[DFT-PBE] ruthenium molybdenum iridium silicide (RuMo2IrSi8) (space group Cmmm) (remark: doubtful: it includes the strain energy of another functional's geometry): mixing energy relative to RuMo3Si8 and RuIr3Si8 in the Cmmm structure = 27.72 meV/atom